tetragonal ZrTiSb in I4/mmm | r2SCAN | enthalpy of formation -0.73 eV atom⁻¹
triclinic CuMoO4 (cupric molybdate) in P-1 | r²SCAN+U | enthalpy of formation -1.53 eV atom⁻¹ [experimental value: formation enthalpy = -225 kcal/mol (298 K)]
monoclinic As4Se2S3 in C2/c | r²SCAN+rVV10 | enthalpy of formation -0.06 eV atom⁻¹
monoclinic Sr4GeN4 in P2_1/c | r2SCAN | enthalpy of formation -0.79 eV atom⁻¹
trigonal Cs2AgAcI6 in P-3m1 | r²SCAN+rVV10 | enthalpy of formation -1.49 eV atom⁻¹
monoclinic AuGaS2 in Cc | r2SCAN | enthalpy of formation -0.52 eV atom⁻¹
cubic Ti2MoCo in Fm-3m | r2SCAN | enthalpy of formation -0.20 eV atom⁻¹
monoclinic Sr2MgPd2 in C2/m | r2SCAN | enthalpy of formation -0.56 eV atom⁻¹
monoclinic Sc6RhZn3 in P2_1/m | r2SCAN | enthalpy of formation -0.43 eV atom⁻¹
orthorhombic La3SiTe2 in Immm | r²SCAN+rVV10 | enthalpy of formation -1.56 eV atom⁻¹
cubic La4PtIn in F-43m | r2SCAN | enthalpy of formation -0.70 eV atom⁻¹
monoclinic Ba5IrAu2 in C2/c | r2SCAN | enthalpy of formation -0.48 eV atom⁻¹
C7H14N4OS in P-1 | r²SCAN+rVV10 | enthalpy of formation -0.12 eV atom⁻¹
triclinic Li3Ni2(CO3)4 in P1 | r²SCAN+U | enthalpy of formation -1.63 eV atom⁻¹
Au2TiTe3 in C2/m | r²SCAN+rVV10 | enthalpy of formation -0.38 eV atom⁻¹
orthorhombic Cs8Bi2S in Immm | r²SCAN+rVV10 | enthalpy of formation -0.72 eV atom⁻¹